Calculated properties

dicobalt hexacarbonyl tert-butylacetylene adsorbed on bare MgO(100), non-dissociative adsorption, θ = 0.71 nm⁻²
functional: r²SCAN+rVV10
minimum O-Mg distance between adsorbate O and surface Mg: 2.48 Å
largest adsorption-induced change in C-H bond length: 0.023 Å
largest adsorption-induced change in Co-C bond length: -0.017 Å
largest Co-Co bond length change upon adsorption: 0.011 Å